Calculated properties

compound & symmetry & system & experimental value & functional & remark & surface energy σ [J/m²] \\
\hline
Ta₂O₅ & Cmmm & (010) slab, 19.5 Å thick film & - & CHGNet 0.3.0 (machine-learned potential) & - & 0.49 \\
NbTaAsP & Imm2 & (100) slab, 10.0 Å thick film & - & revPBE & doubtful: it includes the strain energy of another functional's geometry & 2.26 \\
hexagonal close-packed Ni & - & (10-10) slab, 12.7 Å thick film & Ni (Fm-3m): mean surface energy 1.94 J/m² (at melting point, in vacuum, zero creep) & MEAM (force field) & - & 1.67 \\
NiCoAs₂ & Pnnm & (001) slab, 7.2 Å thick film & - & PBE & - & 1.01 \\
MoN & P6₃/mmc & (11-20) slab, 5.7 Å thick film & - & PBE & - & 2.21 \\
ScHf5 & P-62m & (10-10) surface, 19.1 Å film & - & r2SCAN & doubtful: it includes the strain energy of another functional's geometry & 2.10 \\
CrW₄ & R-3m & (0001) slab, 13.5 Å thick film & - & PBE & - & 3.69 \\
YScIn2N4 & C2/m & (010) surface, 8.4 Å film & - & PET-OMAD-S (machine-learned potential) & - & 2.06 \\
Ti3N2 & R-3c & (0001) surface, 4.8 Å film & - & PBEsol & - & 3.10 \\
CoLiAs & P4/nmm & (100) slab, 3.8 Å thick film & - & MACE-MPA-0 (machine-learned potential) & - & 1.15 \\
AgBaAs & P6₃/mmc & (11-20) slab, 4.5 Å thick film & - & LDA & - & 0.86 \\
C54 TiGe₂ & - & (001) slab, 6.6 Å thick film & - & PBEsol & - & 1.78 \\
TiSiC2 & P3m1 & (11-20) surface, 8.0 Å film & - & WC & doubtful: it includes the strain energy of another functional's geometry & 2.23 \\
Ni₄Pd & C2/m & (100) slab, 10.8 Å thick film & - & MEAM (force field) & - & 1.79 \\
NbTa₂C₃ & Immm & (001) slab, 18.9 Å thick film & - & r2SCAN & - & 3.54 \\
GeSb₂Te₄ & R-3m & (10-11) slab, 7.3 Å thick film & - & WC & doubtful: it includes the strain energy of another functional's geometry & 0.38 \\
epsilon-SnAg₃ & - & (001) slab, 10.5 Å thick film & - & MACE-MPA-0 (machine-learned potential) & - & 0.55 \\
NbHfCN & R3m & (11-20) slab, 6.4 Å thick film & - & PBE & - & 2.88 \\
ordered Hf₀.₅Zr₀.₅N & P4/mmm & (110) slab, 9.1 Å thick film & - & WC & doubtful: it includes the strain energy of another functional's geometry & 1.71 \\
FeCeSi & P4/nmm & (100) slab, 4.0 Å thick film & - & PET-OMat-S (machine-learned potential) & - & 1.26 \\
CsCl-type RuAl & - & (110) slab, 4.2 Å thick film & - & PBE & doubtful: it includes the strain energy of another functional's geometry & 2.32 \\
SrI₂ & Pnma & (100) slab, 18.9 Å thick film & - & MACE-MPA-0 (machine-learned potential) & - & 0.06 \\
hcp Cd & - & (0001) slab, 22.6 Å thick film & Cd (phase not stated): mean surface energy 0.67 J/m² (573 K) & PBEsol & - & 0.33 \\
CuPt-ordered GaP₀.₅As₀.₅ & - & (11-20) slab, 4.0 Å thick film & - & PBE+D3(BJ) & doubtful: it includes the strain energy of another functional's geometry & 0.72 \\